{"formula": "tetragonal GaPt3", "sg": "#140", "xc": "BLYP", "density of states within about 0.4 eV of the Fermi level [states/eV per atom]": 0.560}
{"formula": "trigonal Sn3TaS2Se6", "sg": "#156", "case": "neutral Ta monovacancy, 48-atom supercell", "xc": "DFT-LDA", "density of states within about 0.4 eV of the Fermi level [states/eV per atom]": 0.252}
{"formula": "cubic Ag3Te", "sg": "#221", "case": "neutral Ag monovacancy, 32-atom supercell", "xc": "GGA-PBEsol", "density of states within about 0.4 eV of the Fermi level [states/eV per atom]": 0.233}
{"formula": "Al2AsSb", "sg": "Cm", "case": "Sn substituting for Sb (site 1 of 3), 1 in 8", "xc": "GGA-PBEsol", "density of states within about 0.4 eV of the Fermi level [states/eV per atom]": 0.332}
{"formula": "rhombohedral Zr4ScSe8", "sg": "#166", "xc": "HSE", "density of states within about 0.4 eV of the Fermi level [states/eV per atom]": 0.335}
{"formula": "TaMo3Se8", "sg": "Pm", "xc": "HSE", "density of states within about 0.4 eV of the Fermi level [states/eV per atom]": 0.223}
{"formula": "Cu2GeTe3", "sg": "Cm", "xc": "SOGGA", "density of states within about 0.4 eV of the Fermi level [states/eV per atom]": 0.238}
{"formula": "tetragonal PtRh2Fe", "sg": "#123", "case": "neutral Rh-on-Pt antisite, 32-atom supercell", "xc": "r2SCAN+rVV10", "density of states within about 0.4 eV of the Fermi level [states/eV per atom]": 0.730, "spin polarisation near the Fermi level [%]": 7.33, "net spin moment of the cell [μB]": 33.7, "largest spin moment on one atom [μB]": 3.427}
{"formula": "tetragonal Ru5WSc4", "sg": "#123", "case": "neutral W-on-Ru antisite (site 1 of 3), 40-atom supercell", "xc": "GGA-PBEsol", "density of states within about 0.4 eV of the Fermi level [states/eV per atom]": 0.690}
{"formula": "orthorhombic Au4Mg4Ba3", "sg": "#71", "xc": "v2-sregTM", "density of states within about 0.4 eV of the Fermi level [states/eV per atom]": 0.560}
{"formula": "LaHf2Pd9", "sg": "P4/mmm", "case": "V substituting for Hf, 1 in 4", "xc": "HSEsol", "density of states within about 0.4 eV of the Fermi level [states/eV per atom]": 0.145, "spin polarisation near the Fermi level [%]": 6.67, "net spin moment of the cell [μB]": 2.195, "largest spin moment on one atom [μB]": 2.062}
{"formula": "orthorhombic Zr6NO2", "sg": "#58", "case": "neutral N self-interstitial, 36-atom supercell", "xc": "DFT-LDA", "density of states within about 0.4 eV of the Fermi level [states/eV per atom]": 0.570}